First-principles data

Crystal, Symmetry, Case, Functional, Remark, Result
(010) Ga5P3Sb2 surface, Imm2, 10.1 Å slab, PET-OMat-S (machine-learned potential), -, E_surf 0.4 J/m^2
CrNi7, P-6m2, "Cu substituting for Ni (site 1 of 3), 1 in 21", hybrid DFT (HSE06), doubtful, total magnetization of the cell 25.82 μB
(100) intermetallic Ba2Ag surface, I4/mmm, 12.2 Å slab, DFT (r2SCAN), -, E_surf 0.5 J/m^2
CoPt2, I4/mmm, -, vdW-DF-cx, -, net magnetic moment μ 0.9 μB per atom
intermetallic Pd2Au16In9, Cm, two solute atoms far from each other, BEEF-vdW, doubtful: it includes the strain energy of another functional's geometry, defect pairing energy (negative when pairing is favourable) -0.055 eV
Sc4InGaN2, P-6m2, "(11-20) surface, 4.8 Å film", r2SCAN+SOC, doubtful: it includes the strain energy of another functional's geometry, E_surf 1.6 J/m^2
intermetallic VAl12, Im-3, "germanium dopant on an aluminum site (Ge_{Al}), 1/24 substitution", hybrid DFT (HSE06), -, electronic DOS in a window of about ±0.4 eV centered on the Fermi energy 0.370 states/eV per atom
barium calcium tin selenide (Ba2CaSnSe4), P2/m, "bromine dopant on a selenium site (Br_{Se}) (next to 3 Ba, 1 Ca and 2 Sn), 1/16 substitution", hybrid DFT (HSE06), -, theoretical largest gap near EF 2.120 eV; theoretical energy separation between the highest filled and lowest empty states 0.000 eV
LaY5P2As4, C2/m, -, DFT (r2SCAN), -, volume per atom 25 A^3/atom
Sc2Te3, Fddd, "(100) surface, 6.1 Å film", DFT (PBEsol), -, E_surf 0.7 J/m^2
wolframite-type magnesium molybdate, P2/c, -, DFT (PBEsol), -, bulk modulus K 140 GPa
BiMoN3, C2/c, -, PET-MAD-S 1.6 (machine-learned potential), -, bulk modulus K 39 GPa
Co2PdNi6, C2/m, "neutral Pd-on-Ni antisite (next to 3 Co and 9 Ni), 36-atom cell", DFT (r2SCAN), -, mean radial displacement of the defect's first coordination shell (positive outward) 0.054 Å; maximum host-atom displacement 0.065 Å
hafnium cadmium silicide (Hf5CdSi4), P1, close dopant pair, MACE-MPA-0 (machine-learned potential), -, defect pairing energy (negative when pairing is favourable) 1.464 eV
nickel digermanide, Fm-3m, "neutral hydrogen interstitial (H_{i}), calculated in a cell of 24 atoms", DFT (LDA), -, electronic DOS in a window of about ±0.4 eV centered on the Fermi energy 0.388 states/eV per atom
intermetallic Co4Pd2Ni, R3m, -, DFT (PBEsol), -, E_f 0.1 eV atom⁻¹
K8Na3Tl13, R-3m, "neutral Na-on-Tl antisite (next to 5 K, 1 Na and 6 Tl), 24-atom cell, from the pure elements", DFT (PBEsol), -, defect formation enthalpy ΔHf 0.5 eV
(110) intermetallic NbIr5Ga4 surface, P4/mmm, 4.2 Å slab, DFT (r2SCAN), -, E_surf 2.1 J/m^2
indium tin antimonide (InSnSb), P3m1, -, SevenNet-l3i5 (machine-learned potential), -, volume per atom 31 A^3/atom
magnesium gallium arsenide (MgGaAs), C2, "(100)-oriented surface, 11.1 Å slab", hybrid DFT (HSE06), -, theoretical band-gap energy 0.5 eV
Hf3Zr2S6Te4, P1, "neutral sulfur vacancy defect (Vac_{S}) (site 4 of 6), calculated in a cell of 30 atoms", rVV10, doubtful: it relaxed to a cell whose proportions differ from the given one's by over 8%, electronic DOS in a window of about ±0.4 eV centered on the Fermi energy 0.417 states/eV per atom
SrH2S2, P-3m1, "free-standing 2D crystal, 4 monolayers", rVV10, -, cleaving energy 0.3 J/m^2
calcium zinc ruthenium oxide (Ca3Zn5Ru2O12), R32, -, optB88-vdW, doubtful: it includes the strain energy of another functional's geometry, enthalpy of mixing ΔH_mix from the R-3c end members Ca4RuO6 and Zn4RuO6 -8.557 meV/atom
BaCuSi, P213, -, PET-MAD-S 1.6 (machine-learned potential), -, volume per atom 24 A^3/atom
CaPtGe, P31m, "Si substituting for Ge, 1 in 9", MACE-MPA-0 (machine-learned potential), -, energy of substitution 0.0 eV
(010) intermetallic CaLa2Ni4Ga2 surface, C2/m, 8.3 Å slab, hybrid DFT (HSE06), doubtful: it includes the strain energy of another functional's geometry, E_surf 1.2 J/m^2
KCdSbCl6, P312, -, hybrid DFT (HSE06), -, theoretical largest gap near EF 4.281 eV; theoretical energy separation between the highest filled and lowest empty states 4.281 eV
intermetallic CaRhCu4, F-43m, "neutral calcium vacancy defect (Vac_{Ca}), calculated in a cell of 24 atoms", vdW-DF3-opt1, -, electronic DOS in a window of about ±0.4 eV centered on the Fermi energy 0.456 states/eV per atom
TaVO5, P-1, -, DFT (PBEsol), -, E_f -2.5 eV atom⁻¹
Pb3Sn2Se4Te, R3m, -, r2SCAN+rVV10, -, conduction-band effective mass 0.17 mₑ
strontium lanthanum cobalt hydride (SrLaCoH6), F-43m, -, vdW-DF2, -, electronic DOS in a window of about ±0.4 eV centered on the Fermi energy 0.321 states/eV per atom; spin polarization near EF 16.90 %; largest on-site spin moment 0.682 μB
Rb2PdCl3I, Amm2, -, LAK, -, E_f -1.6 eV atom⁻¹